At the r²SCAN level, rhombohedral Sc<sub>8</sub>C<sub>3</sub>N (R-3m) shows a per-atom electron population of the occupied Sc(3d) states of 1.7, a band center ε_3d − E<sub>F</sub> of occupied Sc states of -1.94 eV, a per-atom electron population of the occupied C(2p) states of 3.5, a band center ε_2p − E<sub>F</sub> of occupied C states of -2.43 eV, a per-atom electron population of the occupied N(2p) states of 4.3 and a band center ε_2p − E<sub>F</sub> of occupied N states of -4.01 eV. According to r²SCAN, orthorhombic IrRh<sub>4</sub>Ti (Cmmm) has a per-atom electron population of the occupied Ti(3d) states of 2.8, a band center ε_3d − E<sub>F</sub> of occupied Ti states of -2.52 eV, a per-atom electron population of the occupied Rh(4d) states of 8.2, a band center ε_4d − E<sub>F</sub> of occupied Rh states of -2.85 eV, a per-atom electron population of the occupied Ir(5d) states of 7.8 and a band center ε_5d − E<sub>F</sub> of occupied Ir states of -3.36 eV. According to r²SCAN+U, triclinic KPuSn2Cl8 (P-1, triclinic) has a per-atom electron population of the occupied K(3p) states of 6.0, a barycentre of the filled part of the K 3p band referenced to the valence band edge E<sub>v</sub> of -12.45 eV, a per-atom electron population of the occupied Pu(6d) states of 1.7, a per-atom electron population of the occupied Pu(5f) states of 5.2, a barycentre of the filled part of the Pu 5f band referenced to the valence band edge E<sub>v</sub> of -0.54 eV and a per-atom electron population of the occupied Sn(5s) states of 1.9. According to r²SCAN, trigonal RbSbTeO<sub>6</sub> (P312) has a per-atom electron population of the occupied Te(5s) states of 0.7, a barycentre of the filled part of the Te 5s band referenced to the valence band edge E<sub>v</sub> of -9.05 eV, a per-atom electron population of the occupied Te(5p) states of 1.3, a barycentre of the filled part of the Te 5p band referenced to the valence band edge E<sub>v</sub> of -4.58 eV, a per-atom electron population of the occupied O(2p) states of 5.0 and a barycentre of the filled part of the O 2p band referenced to the valence band edge E<sub>v</sub> of -1.73 eV. According to r²SCAN, monoclinic Zn<sub>2</sub>Au<sub>8</sub>Ge (Cm) has a per-atom electron population of the occupied Au(5d) states of 9.7, a band center ε_5d − E<sub>F</sub> of occupied Au states of -4.67 eV, a per-atom electron population of the occupied Zn(3d) states of 10, a band center ε_3d − E<sub>F</sub> of occupied Zn states of -7.74 eV, a per-atom electron population of the occupied Ge(4s) states of 1.8 and a band center ε_4s − E<sub>F</sub> of occupied Ge states of -8.45 eV. According to r²SCAN+rVV10, cubic Hg<sub>3</sub>Se<sub>2</sub>Cl<sub>2</sub> (I2<sub>1</sub>3) has a per-atom electron population of the occupied Hg(5d) states of 9.9, a barycentre of the filled part of the Hg 5d band referenced to the valence band edge E<sub>v</sub> of -5.57 eV, a per-atom electron population of the occupied Se(4p) states of 4.7, a barycentre of the filled part of the Se 4p band referenced to the valence band edge E<sub>v</sub> of -1.91 eV, a per-atom electron population of the occupied Cl(3p) states of 5.7 and a barycentre of the filled part of the Cl 3p band referenced to the valence band edge E<sub>v</sub> of -1.51 eV. According to r²SCAN, Ru5Pt7 (Cm) has a per-atom electron population of the occupied Ru(4d) states of 7.1, a band center ε_4d − E<sub>F</sub> of occupied Ru states of -3.17 eV, a per-atom electron population of the occupied Pt(5d) states of 8.9 and a band center ε_5d − E<sub>F</sub> of occupied Pt states of -3.93 eV. According to r²SCAN, tetragonal PtRhBa<sub>2</sub>Ge (P4/nmm) has a per-atom electron population of the occupied Ge(4s) states of 1.6, a band center ε_4s − E<sub>F</sub> of occupied Ge states of -8.91 eV, a per-atom electron population of the occupied Ge(4p) states of 3.1 and a band center ε_4p − E<sub>F</sub> of occupied Ge states of -2.99 eV.